Simulation summary

formula  symmetry  case  method  remark  energy of formation [eV]
Ag4 Pd1 Sr1  F-43m, no. 216  neutral silver-on-palladium antisite defect, 24-atom supercell, referenced to the pure elements  HSE06 hybrid DFT  doubtful: it includes the strain energy of another functional's geometry  0.26
Co4 Sc3 Ta1  P4/mmm, no. 123  neutral scandium-on-tantalum antisite defect, 32-atom supercell, referenced to the pure elements  SevenNet-l3i5 (machine-learned potential)  -  -0.32
S4 Te2 Zr3  P3m1, no. 156  neutral zirconium-site vacancy (site 3 of 3), 36-atom supercell, referenced to the pure elements  SevenNet-l3i5 (machine-learned potential)  doubtful: it includes the strain energy of another functional's geometry  4.22
Ca1 Co3 O12 V4  Im-3, no. 204  neutral cobalt-on-vanadium antisite defect, 40-atom supercell, referenced to the pure elements  r2SCAN meta-GGA  doubtful  3.46
C2 Cr2 N3 Ti3  R-3m, no. 166  neutral chromium-site vacancy, 40-atom supercell, referenced to the pure elements  r2SCAN meta-GGA  -  3.50
ordered Mg0.5Cd0.5Te  C2/m, no. 12  neutral cadmium-on-tellurium antisite defect (next to 2 Cd and 4 Mg), 48-atom supercell, referenced to the pure elements  HSE06 hybrid DFT  doubtful: it includes the strain energy of another functional's geometry  1.58
C3 Ge1 Si8  Pmm2, no. 25  neutral carbon-site vacancy (next to 2 C), 48-atom supercell, referenced to the pure elements  r2SCAN+rVV10  doubtful  1.47
C1 Ge1 V2  R3m, no. 160  neutral carbon-site vacancy, 28-atom supercell, referenced to the pure elements  WC  doubtful: it includes the strain energy of another functional's geometry  1.84
ordered TaW2.5Mo0.5  Pbam, no. 55  neutral tungsten-site vacancy (site 1 of 3), 32-atom supercell, referenced to the pure elements  rev-vdW-DF2  doubtful: it includes the strain energy of another functional's geometry  3.89
InAl5P2As4  Pm  neutral O interstitial, 24-atom cell, from the pure elements  MS2  doubtful: it includes the strain energy of another functional's geometry  -2.23
Pt3 Se6 Ta1 Te2  P3m1, no. 156  neutral selenium-site vacancy (site 1 of 6), 36-atom supercell, referenced to the pure elements  mBEEF  doubtful: it includes the strain energy of another functional's geometry  1.69
Co8 Pt1  I4/mmm, no. 139  neutral cobalt-site vacancy (next to 10 Co and 2 Pt), Co-rich limit, 27-atom supercell  HSE06 hybrid DFT  doubtful: it includes the strain energy of another functional's geometry  0.83
P2 Pd4 Y1  P42/mnm, no. 136  neutral yttrium-site vacancy, 28-atom supercell, referenced to the pure elements  GGA-PBEsol  -  4.26
Au2Cu2Sn  P4/mbm  neutral Cu vacancy, 30-atom cell, from the pure elements  HSE06 hybrid DFT  doubtful: it includes the strain energy of another functional's geometry  0.16
Cd4S3Se  P-4m2  neutral S vacancy (site 2 of 2), 32-atom cell, from the pure elements  optB86b-vdW  doubtful: it includes the strain energy of another functional's geometry  2.76
Sb3Te2S  P-3m1  neutral Te vacancy (site 1 of 2), 48-atom cell, from the pure elements  r2SCAN+D4  doubtful  1.49
In6 Ir1 Sr1  Pmma, no. 51  neutral strontium-on-indium antisite defect (site 1 of 5), 32-atom supercell, referenced to the pure elements  PET-OMat-S (machine-learned potential)  -  0.58
ZrPt3Se5Te3  P3m1  neutral Se vacancy (site 3 of 5), 36-atom cell, from the pure elements  rVV10  -  1.71
In6 Mg2 Sr1  Immm, no. 71  neutral indium-site vacancy (5-fold site), 36-atom supercell, referenced to the pure elements  PET-OMAD-S (machine-learned potential)  doubtful: a label or description may not fit the structure that was computed  0.44
ZrTiSi  P4/nmm  neutral N interstitial, 24-atom cell, from the pure elements  vdW-DF-cx  doubtful: it includes the strain energy of another functional's geometry  -3.22
Pt6 Sn1 Ti1  P4/mmm, no. 123  neutral platinum-on-tin antisite defect, 32-atom supercell, referenced to the pure elements  optPBE-vdW  doubtful: it includes the strain energy of another functional's geometry  0.97
Al2 P3 Sc1  P-6m2, no. 187  neutral aluminum-site vacancy, 24-atom supercell, referenced to the pure elements  r2SCAN meta-GGA  -  3.48
Ba2Pt4Ga3Sn  P-4m2  neutral Pt vacancy (site 1 of 3), 30-atom cell, from the pure elements  r2SCAN+SOC  doubtful: it includes the strain energy of another functional's geometry  1.14
Ag3 Yb5  Fmmm, no. 69  neutral ytterbium-site vacancy (site 3 of 3), Yb-rich limit, 32-atom supercell  r2SCAN meta-GGA  doubtful: it includes the strain energy of another functional's geometry  1.51